Relaxed structures from a DFT study of the gas-phase addition WO2Cl2 + HBr → WO(OH)BrCl2

They can include metastable forms and fragments. Learned potentials proposed many of the starting structures.

A free molecule (1 Br, 2 Cl, 1 H, 2 O and 1 W atoms, singlet), relaxed in ωB97X-D3(BJ):
7
pbc="F F F"
W -0.33 0.119 0.135
Br -0.407 -2.079 -0.979
Cl 0.348 2.286 -0.149
Cl -2.109 0.627 -1.214
O 1.418 -0.345 0.58
H 2.151 -0.603 0.008
O -1.072 -0.004 1.619
